DFT results

| Crystal | Space group | System | Functional | Result |
|---|---|---|---|---|
| Na$_3$InSb$_2$ | P2$_1$/c, No. 14 | $\mathrm{Sn_{Sb}}$ defect (site 3 of 4), sublattice concentration 1/16 | GGA-PBEsol | computed maximum gap around the Fermi energy 0.294 eV; computed energy separation between the highest filled and lowest empty states 0.000 eV |
| Sc5Ru4Au | P4/mmm | (110) surface, 9.1 Å film | r²SCAN | mean nearest-neighbor separation 2.702 Å; film thickness measured between the outermost atomic centers 7.027 Å; shortest interatomic distance 2.612 Å |
| ZrRuPdGa | I-4m2 | neutral Ru vacancy, 32-atom cell, from the pure elements | GGA-PBEsol | ΔE$_f$ 1.19 eV |
| Ge3O4 | - | (010) film, about 12 Å thick | optPBE-vdW | E$_{vac}$ − E$_{CBM}$ 4.18 eV |